Relaxed structures from a DFT study of interstitial H at the perfect basal screw dislocation in GaN (P63mc)

They can include metastable forms and reference structures, such as a clean host or a free molecule. Learned potentials proposed many of the starting structures, and made any amorphous part.

The defect in the dipole's cell (Ga288HN288, net moment 1 μB), relaxed in r2SCAN:
577
Lattice="16.6421 -15.5336 1.5917 16.5744 15.5336 -1.592 0 0 12.7345" pbc="T T T"
N 23.271 7.441 -0.711
Ga 10.373 8.061 -0.598
N 12.214 7.437 -0.462
Ga 21.436 8.096 -0.536
N 21.438 10.048 -0.503
Ga 12.223 10.653 -0.455
N 21.437 4.871 -0.447
Ga 12.22 5.49 -0.417
Ga 17.738 5.509 -0.35
N 17.739 7.458 -0.421
Ga 15.899 8.09 -0.399
N 15.905 10.039 -0.387
Ga 17.742 10.682 -0.393
N 15.903 4.863 -0.328
N 17.742 12.632 -0.311
Ga 15.905 13.266 -0.271
N 12.201 2.258 -0.198
N 17.726 2.275 -0.187
Ga 15.892 2.913 -0.175
N 15.936 -0.317 0.104
N 21.474 -0.327 0.129
Ga 17.768 0.328 0.055
Ga 12.235 0.314 0.163
N 3.862 2.277 0.218
Ga 29.758 2.914 0.221
N 17.772 -2.9 0.3
Ga 15.932 -2.268 0.279
Ga 23.263 0.352 0.314
N 12.243 -2.921 0.376
Ga 21.476 -2.283 0.41
N 10.426 -0.326 0.367
N 26.044 2.232 0.388
Ga 10.412 -2.269 0.522
N 10.403 -5.501 0.642
Ga 7.608 2.902 0.569
N 7.611 4.851 0.625
Ga 26.057 5.491 0.619
Ga 23.309 -4.887 0.712
N 23.291 -2.942 0.737
Ga 6.702 -4.845 0.926
N 24.223 4.846 0.935
Ga 24.204 8.09 0.858
N 27.029 -5.528 0.996
N 6.691 -2.891 0.958
Ga 24.24 2.898 0.958
Ga 9.443 5.481 0.977
N 9.433 7.43 0.977
Ga 27.049 -2.302 1.144
Ga 20.501 5.513 1.144
N 20.501 7.462 1.066
Ga 13.136 8.08 1.139
N 13.144 10.027 1.143
Ga 20.506 10.684 1.106
Ga 4.856 -2.268 1.175
N 9.391 2.245 1.24
N 13.144 4.855 1.197
N 18.663 4.874 1.245
N 14.976 7.45 1.192
Ga 18.662 8.097 1.163
N 18.667 10.047 1.187
Ga 14.98 10.673 1.208
N 28.88 -2.935 1.251
Ga 6.644 0.352 1.32
N 20.471 2.273 1.307
Ga 14.977 5.501 1.251
N 14.984 12.622 1.304
Ga 18.663 13.271 1.288
N 27.112 -0.36 1.38
N 4.84 -0.318 1.397
N 14.962 2.268 1.428
Ga 13.129 2.909 1.383
Ga 18.644 2.923 1.381
N 32.554 -0.319 1.495
Ga 1.16 0.331 1.501
Ga 28.901 0.314 1.492
N 15.016 -13.261 1.745
N 18.683 -0.316 1.679
Ga 14.99 0.319 1.673
Ga 20.503 0.337 1.659
Ga 18.681 -12.61 1.763
N 13.169 -0.326 1.766
N 28.832 2.263 1.807
Ga 4.795 2.929 1.85
N 18.697 -10.66 1.919
Ga 15.017 -10.03 1.927
N 15.006 -2.912 1.885
Ga 13.168 -2.274 1.938
Ga 18.691 -2.268 1.886
N 13.182 -10.672 1.993
Ga 20.534 -10.02 2.009
N 15.009 -8.08 1.992
Ga 18.694 -7.438 2.011
N 18.697 -5.488 1.993
Ga 15.008 -4.86 1.983
N 20.528 -2.9 2.003
Ga 9.443 0.317 1.951
N 6.59 2.243 2.034
Ga 27.003 2.906 1.971
N 20.533 -8.073 2.106
Ga 13.168 -7.448 2.057
N 13.171 -5.5 2.065
Ga 20.537 -4.854 2.075
N 24.326 -0.327 2.09
N 9.466 -8.09 2.225
Ga 9.473 -4.855 2.246
N 9.463 -2.905 2.155
N 26.998 4.853 2.175
Ga 6.663 5.49 2.208
Ga 24.239 -7.459 2.331
N 24.248 -5.508 2.322
Ga 24.258 -2.265 2.316
N 7.635 -5.49 2.494
Ga 7.641 -2.254 2.539
Ga 23.269 5.503 2.53
N 23.268 7.454 2.468
Ga 26.086 -4.874 2.565
N 10.386 4.846 2.606
Ga 10.366 8.078 2.582
Ga 21.431 8.1 2.642
N 26.078 -2.925 2.682
N 23.191 2.251 2.657
N 21.425 4.886 2.736
N 12.207 7.445 2.722
N 21.437 10.05 2.679
Ga 12.211 10.666 2.727
N 3.925 -2.898 2.766
N 7.688 -0.312 2.756
Ga 10.374 2.903 2.83
Ga 12.216 5.496 2.767
Ga 17.731 5.513 2.828
N 17.736 7.462 2.76
Ga 15.896 8.093 2.783
N 15.904 10.041 2.796
Ga 17.74 10.684 2.788
Ga 29.789 -2.277 2.87
Ga 26.059 0.31 2.923
Ga 21.392 2.937 2.862
N 15.897 4.866 2.854
N 17.74 12.633 2.871
Ga 15.902 13.267 2.91
Ga 3.907 0.343 3.041
N 12.201 2.259 2.985
N 17.707 2.276 2.989
Ga 15.877 2.917 3.004
N 2.086 -0.314 3.066
N 29.809 -0.329 3.065
Ga 31.626 0.323 3.107
Ga 17.719 0.329 3.227
N 17.765 -13.256 3.337
N 15.902 -0.322 3.281
N 21.426 -0.315 3.315
Ga 12.235 0.314 3.345
Ga 15.933 -12.616 3.351
Ga 23.219 0.379 3.414
N 3.864 2.278 3.402
Ga 29.752 2.913 3.407
N 15.939 -10.666 3.508
Ga 17.775 -10.023 3.517
N 17.761 -2.908 3.483
Ga 15.923 -2.271 3.461
N 10.426 -0.325 3.549
N 26.001 2.254 3.547
N 21.463 -10.654 3.602
Ga 12.256 -10.033 3.606
N 17.771 -8.074 3.596
Ga 15.93 -7.443 3.584
N 15.931 -5.494 3.578
Ga 17.77 -4.857 3.574
N 12.244 -2.919 3.558
Ga 21.459 -2.271 3.6
N 12.241 -8.083 3.656
Ga 21.467 -7.44 3.712
N 21.472 -5.488 3.686
Ga 12.244 -4.865 3.662
Ga 10.412 -2.268 3.704
Ga 10.401 -7.446 3.801
N 10.404 -5.495 3.825
Ga 7.609 2.903 3.753
N 7.612 4.852 3.808
Ga 26.055 5.505 3.798
N 23.302 -8.091 3.9
Ga 23.309 -4.843 3.884
N 23.292 -2.886 3.891
Ga 24.202 8.096 4.041
Ga 6.702 -4.843 4.108
N 6.692 -2.89 4.142
Ga 24.208 2.947 4.111
N 24.218 4.886 4.107
N 27.014 -5.505 4.17
Ga 9.441 5.488 4.157
N 9.428 7.44 4.155
N 20.495 7.477 4.247
Ga 27.019 -2.268 4.316
Ga 20.484 5.534 4.32
Ga 13.134 8.086 4.32
Ga 18.656 8.104 4.346
N 13.141 10.034 4.32
Ga 20.505 10.686 4.288
N 28.853 -2.92 4.43
Ga 4.857 -2.267 4.358
N 9.392 2.245 4.424
N 13.142 4.857 4.379
N 18.649 4.883 4.425
Ga 14.975 5.504 4.434
N 14.974 7.454 4.374
N 18.665 10.052 4.37
Ga 14.977 10.677 4.389
N 27.029 -0.322 4.506
Ga 6.646 0.352 4.504
N 20.43 2.289 4.482
N 14.977 12.626 4.484
Ga 18.663 13.272 4.47
N 4.842 -0.317 4.581
N 14.959 2.269 4.615
Ga 13.127 2.91 4.567
Ga 18.611 2.935 4.559
N 32.55 -0.317 4.676
Ga 1.157 0.332 4.684
Ga 28.846 0.317 4.655
N 18.611 -0.322 4.843
Ga 20.406 0.35 4.8
N 15.011 -13.261 4.93
Ga 18.684 -12.608 4.949
Ga 14.98 0.32 4.86
N 13.162 -0.326 4.951
N 28.806 2.266 4.984
Ga 4.796 2.929 5.033
N 18.699 -10.657 5.105
Ga 15.016 -10.03 5.112
N 15.003 -2.912 5.071
Ga 13.166 -2.274 5.123
Ga 18.679 -2.271 5.068
Ga 9.445 0.317 5.135
Ga 26.974 2.907 5.139
N 13.181 -10.673 5.178
Ga 20.536 -10.016 5.193
N 15.008 -8.08 5.176
Ga 13.167 -7.447 5.242
Ga 18.694 -7.439 5.195
N 13.169 -5.499 5.25
N 18.695 -5.491 5.178
Ga 15.007 -4.861 5.167
N 20.518 -2.911 5.183
N 24.284 -0.295 5.246
N 6.591 2.243 5.217
N 20.535 -8.067 5.291
Ga 20.535 -4.857 5.258
N 9.464 -2.903 5.338
N 9.467 -8.079 5.406
Ga 9.473 -4.852 5.43
N 26.989 4.854 5.354
Ga 6.663 5.492 5.389
Ga 24.235 -7.439 5.514
N 24.239 -5.479 5.502
Ga 24.24 -2.232 5.506
N 7.635 -5.485 5.677
Ga 26.081 -4.853 5.748
Ga 7.642 -2.254 5.723
Ga 23.26 5.518 5.71
N 23.263 7.467 5.651
N 23.155 2.361 5.757
N 10.386 4.847 5.787
Ga 10.369 8.075 5.759
Ga 21.427 8.107 5.826
N 3.925 -2.896 5.949
N 26.065 -2.901 5.865
N 7.69 -0.312 5.94
N 21.406 4.921 5.914
N 12.209 7.444 5.903
N 17.736 7.466 5.946
N 21.435 10.056 5.863
Ga 12.213 10.669 5.908
Ga 29.781 -2.271 6.045
Ga 10.375 2.904 6.014
Ga 21.348 2.986 6.021
N 15.896 4.867 6.038
Ga 12.218 5.495 5.951
Ga 17.728 5.519 6.015
Ga 15.895 8.095 5.966
N 15.902 10.044 5.977
Ga 17.739 10.686 5.971
Ga 26.02 0.328 6.099
N 17.738 12.635 6.053
Ga 15.9 13.269 6.089
N 2.085 -0.313 6.247
N 29.789 -0.322 6.223
Ga 3.907 0.343 6.223
N 12.202 2.26 6.171
N 17.705 2.279 6.181
Ga 15.874 2.919 6.193
Ga 31.612 0.324 6.279
N 21.28 -0.333 6.407
Ga 17.705 0.33 6.418
Ga 23.02 0.496 6.383
N 17.762 -13.255 6.52
Ga 15.93 -12.616 6.535
N 15.892 -0.322 6.47
Ga 12.236 0.315 6.533
Ga 15.92 -2.271 6.647
N 3.863 2.278 6.585
Ga 29.737 2.912 6.584
N 15.938 -10.667 6.692
Ga 17.774 -10.023 6.702
N 12.245 -2.918 6.744
N 17.758 -2.907 6.67
N 10.428 -0.325 6.736
N 25.975 2.259 6.727
N 21.464 -10.654 6.785
Ga 12.25 -10.034 6.789
N 12.238 -8.083 6.84
N 17.77 -8.074 6.781
Ga 15.929 -7.443 6.768
N 15.93 -5.494 6.763
Ga 12.244 -4.864 6.847
Ga 17.768 -4.856 6.758
Ga 21.449 -2.263 6.776
Ga 21.47 -7.432 6.897
N 21.478 -5.476 6.872
Ga 10.412 -2.269 6.89
Ga 7.608 2.903 6.935
Ga 10.4 -7.442 6.985
N 10.404 -5.493 7.01
N 7.611 4.852 6.989
Ga 26.05 5.506 6.979
N 23.302 -8.088 7.078
Ga 23.314 -4.815 7.076
N 23.306 -2.835 7.112
Ga 24.2 8.091 7.229
N 27.02 -5.511 7.339
Ga 6.702 -4.843 7.293
N 6.692 -2.889 7.326
Ga 24.19 2.958 7.261
N 24.212 4.896 7.281
Ga 9.442 5.484 7.34
N 9.432 7.435 7.337
N 20.495 7.486 7.435
Ga 4.856 -2.268 7.542
Ga 27.019 -2.267 7.502
Ga 20.482 5.546 7.513
Ga 13.137 8.082 7.502
Ga 18.655 8.108 7.532
N 13.144 10.03 7.5
Ga 20.505 10.685 7.474
N 28.859 -2.916 7.61
N 9.392 2.245 7.607
N 13.146 4.854 7.563
N 18.652 4.885 7.61
Ga 14.978 5.503 7.621
N 14.978 7.452 7.559
N 18.663 10.054 7.554
Ga 14.979 10.676 7.572
N 27.027 -0.317 7.674
Ga 6.646 0.352 7.688
N 20.447 2.295 7.667
Ga 18.62 2.937 7.748
N 14.984 12.625 7.666
Ga 18.661 13.271 7.653
N 4.841 -0.317 7.765
N 32.545 -0.316 7.849
Ga 28.85 0.318 7.824
N 14.965 2.269 7.805
Ga 13.131 2.908 7.754
Ga 1.155 0.331 7.863
N 18.607 -0.322 8.034
Ga 20.393 0.346 7.977
N 15 -13.26 8.11
Ga 18.683 -12.609 8.132
N 13.169 -0.325 8.141
Ga 14.99 0.321 8.056
N 28.799 2.265 8.165
Ga 4.796 2.928 8.216
N 18.698 -10.659 8.288
Ga 15.012 -10.031 8.295
N 15.005 -2.91 8.259
Ga 13.168 -2.273 8.31
Ga 18.68 -2.271 8.255
Ga 9.444 0.317 8.319
Ga 26.961 2.902 8.324
N 13.175 -10.674 8.36
Ga 20.535 -10.018 8.374
N 15.006 -8.08 8.361
Ga 13.165 -7.449 8.426
Ga 18.694 -7.437 8.379
N 13.17 -5.5 8.434
N 18.696 -5.487 8.362
Ga 15.007 -4.86 8.353
Ga 20.536 -4.851 8.443
N 20.523 -2.899 8.372
N 6.59 2.243 8.4
N 20.534 -8.07 8.469
N 9.463 -2.905 8.523
N 26.981 4.849 8.535
N 9.465 -8.078 8.589
Ga 9.472 -4.855 8.616
Ga 6.663 5.488 8.572
Ga 24.238 -7.449 8.691
N 24.25 -5.492 8.68
Ga 24.307 -2.303 8.79
N 23.269 7.447 8.841
N 7.633 -5.488 8.863
Ga 26.105 -4.891 8.934
Ga 7.641 -2.255 8.908
Ga 23.042 0.507 8.931
Ga 23.273 5.489 8.909
Ga 10.375 8.057 8.946
N 23.201 2.413 8.953
N 10.387 4.845 8.97
Ga 21.433 8.098 9.016
N 21.437 10.05 9.048
N 26.131 -2.963 9.061
N 3.924 -2.897 9.133
N 7.689 -0.312 9.125
N 21.412 4.919 9.098
Ga 12.221 5.489 9.134
N 12.217 7.436 9.087
N 17.739 7.463 9.132
Ga 12.225 10.656 9.093
Ga 29.788 -2.273 9.227
N 24.526 -0.48 9.155
Ga 10.375 2.902 9.197
Ga 21.369 2.986 9.213
N 15.903 4.865 9.223
Ga 17.736 5.514 9.204
Ga 15.898 8.092 9.151
N 15.903 10.041 9.161
Ga 17.74 10.685 9.157
N 17.74 12.634 9.238
Ga 15.902 13.267 9.275
N 2.082 -0.313 9.428
N 29.799 -0.322 9.398
Ga 3.905 0.342 9.406
Ga 26.186 0.316 9.378
N 12.202 2.259 9.356
N 17.724 2.279 9.373
Ga 15.889 2.916 9.381
Ga 31.621 0.324 9.457
N 21.406 -0.301 9.57
Ga 17.745 0.332 9.628
N 17.759 -13.256 9.701
Ga 15.927 -12.616 9.713
N 15.92 -0.318 9.665
Ga 12.237 0.314 9.718
Ga 15.926 -2.268 9.835
N 3.862 2.277 9.768
Ga 29.741 2.912 9.763
N 15.937 -10.667 9.873
Ga 17.773 -10.023 9.884
N 15.933 -5.492 9.947
Ga 17.771 -4.851 9.945
N 12.244 -2.92 9.928
N 17.765 -2.9 9.861
Ga 21.492 -2.253 9.949
N 10.428 -0.325 9.92
N 26.029 2.245 9.944
N 21.463 -10.655 9.968
Ga 12.243 -10.038 9.972
N 12.236 -8.086 10.024
N 17.771 -8.073 9.964
Ga 15.93 -7.442 9.951
Ga 12.243 -4.866 10.031
Ga 21.462 -7.448 10.078
N 21.465 -5.5 10.053
Ga 10.412 -2.269 10.074
Ga 7.608 2.902 10.118
Ga 10.397 -7.45 10.172
N 10.403 -5.498 10.195
N 7.611 4.85 10.174
Ga 26.044 5.479 10.171
N 23.303 -8.093 10.26
Ga 23.306 -4.882 10.262
N 23.294 -2.943 10.315
Ga 24.203 8.087 10.412
N 27.035 -5.536 10.532
Ga 6.701 -4.845 10.478
N 6.691 -2.89 10.51
Ga 24.215 2.848 10.511
N 24.215 4.826 10.488
Ga 9.444 5.478 10.526
N 9.437 7.427 10.526
N 20.5 7.471 10.624
Ga 4.855 -2.268 10.726
Ga 27.055 -2.292 10.697
N 13.147 4.853 10.748
Ga 20.498 5.526 10.708
N 14.979 7.449 10.743
Ga 13.139 8.077 10.688
Ga 18.661 8.101 10.717
N 13.148 10.023 10.69
N 18.665 10.049 10.738
Ga 20.506 10.683 10.658
N 28.887 -2.932 10.8
N 9.391 2.245 10.79
N 18.665 4.875 10.797
Ga 14.981 5.5 10.804
Ga 14.983 10.672 10.759
Ga 18.662 13.27 10.838
N 4.839 -0.318 10.948
N 27.14 -0.346 10.93
Ga 6.644 0.352 10.871
N 20.492 2.289 10.855
Ga 13.133 2.907 10.937
Ga 18.655 2.923 10.939
N 14.992 12.621 10.855
H 24.418 -0.267 10.987
N 32.546 -0.316 11.033
Ga 1.156 0.331 11.047
Ga 28.92 0.317 11.036
N 14.966 2.269 10.986
N 18.721 -0.304 11.225
Ga 14.995 0.321 11.238
Ga 20.567 0.35 11.182
N 15.003 -13.261 11.29
Ga 18.681 -12.61 11.314
N 13.173 -0.325 11.324
N 15.006 -2.91 11.442
Ga 18.704 -2.257 11.435
N 28.834 2.265 11.358
Ga 4.795 2.927 11.4
N 13.175 -10.673 11.54
N 18.696 -10.661 11.47
Ga 15.012 -10.031 11.477
N 15.007 -8.08 11.543
N 18.7 -5.485 11.545
Ga 15.008 -4.86 11.536
N 20.539 -2.889 11.545
Ga 13.169 -2.274 11.493
Ga 9.443 0.316 11.502
Ga 26.999 2.902 11.521
Ga 20.533 -10.023 11.559
Ga 13.166 -7.45 11.608
Ga 18.695 -7.436 11.562
N 13.171 -5.501 11.617
Ga 20.541 -4.848 11.621
N 6.59 2.242 11.584
N 20.532 -8.076 11.655
N 9.462 -2.906 11.707
N 26.994 4.848 11.727
N 9.463 -8.097 11.776
Ga 9.472 -4.856 11.799
Ga 6.662 5.485 11.758
Ga 24.241 -7.467 11.879
N 24.257 -5.516 11.872
Ga 24.299 -2.398 11.93
N 7.634 -5.492 12.046
N 24.53 -0.492 11.987
Ga 26.113 -4.914 12.118
Ga 7.641 -2.255 12.091
Ga 23.28 5.485 12.086
N 26.133 -2.983 12.242
N 23.23 2.199 12.225
N 10.387 4.843 12.157
N 3.924 -2.899 12.318
N 7.688 -0.312 12.308
Ga 29.798 -2.28 12.42
Ga 10.374 2.901 12.381
Ga 21.428 2.917 12.415
N 2.082 -0.314 12.614
N 29.826 -0.33 12.614
Ga 3.904 0.342 12.59
Ga 26.203 0.288 12.563
Ga 31.638 0.324 12.655
N 17.761 -13.257 12.884
Ga 15.929 -12.617 12.896
N 15.937 -10.667 13.056
Ga 17.773 -10.024 13.067
N 17.772 -8.074 13.146
Ga 15.931 -7.442 13.134
N 15.935 -5.492 13.129
Ga 17.774 -4.851 13.125
N 21.462 -10.657 13.153
Ga 12.252 -10.036 13.157
N 12.239 -8.085 13.208
N 21.465 -5.496 13.236
Ga 12.243 -4.868 13.213
Ga 21.462 -7.448 13.261
N 23.301 -8.096 13.449
Ga 10.398 -7.453 13.352
